Calculated properties

A surface Hf atom (bonded to 7 O; 2.5 Å below the adsorbate-free surface's top heavy atom) beside intact adsorbed ZrCp(NMe2)3 on amorphous HfO2 with 6.7 OH per nm² (coverage 0.84 per nm²) was studied in r²SCAN ΔSCF on r²SCAN+rVV10 geometries (remark: its lab check passed, but had no case like this; one small patch, and a learned potential made the glass; its calibration, in a metal, may not carry over; a bond of the surface opens; less sure for a transition metal in a compound), where its BE(Hf 4f7/2) relative to E_vac of the surface prior to adsorption (single-line experimental calibration) equals 21.12 eV.